Nb$_{2}$Mo$_{3}$Ga$_{3}$ (#193), (10$\bar{1}$1) surface / r²SCAN / vacuum work function 4.19 eV
BiCuOSe (#129) / HSE / computed minimum direct energy gap 1.23 eV
Hf3Zn2Ga10Al (C2) / r2SCAN+rVV10 / computed E$_{g}$ 0.00 eV
Ga3AsTeSe2 (Cm) / r2SCAN+rVV10 / modulus of rigidity 29 GPa / Young's modulus 72 GPa
HfPd$_{5}$ (#65) / r2SCAN+rVV10 / magnetic moment 0.00 μ_B/atom
Ag$_{7}$SeS$_{3}$ (#8), (31$\bar{1}$) surface / r²SCAN / specific surface energy 0.30 J m⁻²
Cu$_{2}$PdGa (#123), (111) surface / BEEF-vdW, on RPBE's structures (remark: relaxed again to a volume 8% larger than its try's) / energy of adsorption E$_{ad}$ of carbon at the BEEF-vdW level 3.86 eV / BEEF-vdW adsorption energy of CH$_{3}$ 1.02 eV / BEEF-vdW adsorption energy of C relative to that of CH$_{3}$ 2.84 eV
half-Heusler LiMgP (F-43m), (331) surface / r2SCAN+rVV10 / specific surface energy 0.92 J m⁻²
Li2BaMnV2O8 (P-3), neutral V vacancy / r2SCAN+U / vacancy-induced change in total magnetic moment 1 μB
LaBi$_{3}$Te$_{6}$ (#11) / r²SCAN / average volume per atom 36.7 Å³ per atom
Cu24Ti4Mo3ReSe32 (I-42m, No. 121) / r²SCAN / theoretical density 5.57 g/cm³ / E$_{hull}$ (compound itself excluded from the hull) 7 meV/atom / E$_{coh}$ per atom 3.91 eV atom⁻¹ / density of states at the Fermi energy 0.11 per eV per atom
HfZr2O (Pnna) / RPBE (remark: −2.90 eV on another face) / N adsorption energy (RPBE) -3.35 eV
Ag$_{2}$HgGeTe$_{2}$S$_{2}$ (#42), (101) surface / r2SCAN+rVV10 / specific surface energy 0.40 J m⁻²
Cu$_{2}$CdGeSe$_{3}$S (#8) / r²SCAN / theoretical density 5.44 g/cm³ / E$_{hull}$ (compound itself excluded from the hull) 9 meV/atom / E$_{coh}$ per atom 3.35 eV atom⁻¹
NaTaN$_{2}$ (#13), (111) surface / r²SCAN / specific surface energy 0.94 J m⁻²
C54-TiSi$_{2}$, (001) surface / GGA-PBEsol / vacuum work function 3.74 eV; vs experiment: TiSi2 (Fddd): work function 4 eV (approximate mid-value of reported values)
Ta$_{5}$Ga$_{3}$ (#140) / GGA-PBEsol / magnetic moment 0.00 μ_B/atom
LiRuP (P4/nmm) / r²SCAN / bulk modulus B$_{0}$ 89 GPa
Sr$_{3}$Ga$_{3}$N$_{5}$ (#2) / the study of doping limits (r2SCAN, against HSE06's band edges) / n-type Fermi-level pinning position below the conduction band edge -0.10 eV
GaGeSb (#164), (01$\bar{1}$1) surface / r²SCAN / r2SCAN molecular adsorption energy of CO$_{2}$ -0.25 eV
LiGdCu$_{2}$Sb$_{2}$ (#164) / r²SCAN / bulk modulus B$_{0}$ 72 GPa
Ge$_{3}$TeS$_{2}$ (#12) / r2SCAN+rVV10 / bulk modulus B$_{0}$ 29 GPa
ordered Rb0.25K0.75Li3SiO4 (I4/m, No. 87) / GGA-PBEsol / modulus of rigidity 39 GPa / Young's modulus 99 GPa
NbTe$_{3}$ (#63) / r2SCAN+rVV10 / formation energy of the most stable exchange antisite pair 3.78 eV